First-principles data

Crystal  System  Functional  Remark  Result
silicon-I  nearest-neighbor F_i–O_i pair, N↑ − N↓ equivalent to 1 μB at q = 0 and 0 μB at q = -1, higher-lying local minimum at q = 0  DD-r2SCAN  one charge is never the lowest (negative U); from an extrapolated curve; such values missed their lab check  Franck–Condon relaxation energy in charge state 0 after a vertical transition from charge state -1 0.25 eV; S_HR in charge state 0, from the geometry of charge state -1 9.8
wurtzite gallium nitride  nearest-neighbor As_N–v_N pair, total spin moment of 1 μB in the 0 charge state and 0 μB in the -1 charge state  HISS  such values missed their lab check  Franck–Condon relaxation energy in charge state 0 after a vertical transition from charge state -1 0.78 eV; S_HR in charge state 0, from the geometry of charge state -1 26; ħω_eff, charge state q = 0, along the 0/-1 configuration coordinate 26 meV; Franck–Condon relaxation energy in charge state -1 after a vertical transition from charge state 0 0.80 eV; S_HR in charge state -1, from the geometry of charge state 0 24; ħω_eff, charge state q = -1, along the 0/-1 configuration coordinate 29 meV
m-hafnium oxide  nearest-neighbor v_Hf–v_O pair, O site type: 3 × Hf at mean 2.08 Å, spin polarization 0 μB at q = -2 and 1 μB at q = -3, metastable minimum used for q = -3  HSE06  from an extrapolated curve; such values missed their lab check  Franck–Condon relaxation energy in charge state -3 after a vertical transition from charge state -2 1.33 eV; S_HR in charge state -3, from the geometry of charge state -2 44
α-alumina  nearest-neighbor F_O–v_O pair, total spin moment of 1 μB in the +2 charge state and 0 μB in the +1 charge state  HSE06  the pair isn't bound at some charges; such values missed their lab check  Franck–Condon relaxation energy in charge state +2 after a vertical transition from charge state +1 1.70 eV; S_HR in charge state +2, from the geometry of charge state +1 28; ħω_eff, charge state q = +2, along the +2/+1 configuration coordinate 54 meV; Franck–Condon relaxation energy in charge state +1 after a vertical transition from charge state +2 1.63 eV; S_HR in charge state +1, from the geometry of charge state +2 27; ħω_eff, charge state q = +1, along the +2/+1 configuration coordinate 53 meV